| Formula | System | Method | Remark | Result |
|---|---|---|---|---|
| Σ5 (210)[001] symmetric tilt coincidence-site-lattice boundary in CsCl-type NiAl with Co occupying the Ni site | most stable site, one solute atom per 0.73 nm² | r2SCAN | - | shortest Co-Al distance from the solute 2.47 Å; shortest Co-Ni distance from the solute 2.71 Å; Bader charge of the Co solute -1.71 e; Hirshfeld magnetic moment of the Co solute 1.06 μB; Voronoi volume of the Co solute 11.8 Å³ |
| Co replacing Sc at the coincidence interface between Al3Sc(111) and Ti(0001) | most stable site, one solute atom per 0.87 nm², matched at 1:4 surface cells, rotated by 0°, Ti strained by -1.6% and -1.6% | r2SCAN | an idealized interface, with no sites tried inside the Ti | shortest Co-Al distance from the solute 2.51 Å; shortest Co-Ti distance from the solute 3.19 Å; Hirshfeld magnetic moment of the Co solute 1.19 μB; Voronoi volume of the Co solute 15.4 Å³ |